Computed values

O vacancy near the interface in HfO2/SiO2/Si(110), Hf-coordinated site (CN = 3) in a-HfO2, d = 4.8 Å from interface 2, the first SiO2/HfO2 junction by TASK (remark: one site in one model; shallow levels aren't counted; a lower structure may be missing) → charge state of lowest formation energy over the whole Si band gap 2 e
Si dangling bond (backed by three O) with added NH2 near the interface of SiO2 on Si(001), distance from interface 1 into the amorphous SiO2: 3.1 Å by r2SCAN (remark: one site in one model; shallow levels aren't counted; a lower structure may be missing) → charge state of lowest formation energy over the whole Si band gap 0.00 e
V_N near the Si4O5N2/Si(001) interface, d = 1.9 Å from interface 2 into a-Si4O5N2, local coordination 3 × Si by r2SCAN (remark: one site in one model; shallow levels aren't counted; the defect moves or rebonds away from this site) → charge state of lowest formation energy over the whole Si band gap 1 e